compound & system & functional & remark & minimum Ta–O interatomic distance in charge state +2 [Å] & off-centre displacement of the Ta atom at charge +2 [Å] & minimum Ta–O interatomic distance in charge state 0 [Å] & off-centre displacement of the Ta atom at charge 0 [Å] \\
\hline
C-type La$_2$O$_3$ & tantalum dopant on a lanthanum site (Ta$_{\mathrm{La}}$), substitutional on Wyckoff letter d (multiplicity 24), surrounded by 6 oxygen atoms averaging 2.45 Å away & DD-RSH-CAM & this charge state isn't settled & 1.97 & 0.05 & 1.91 & 0.82 \\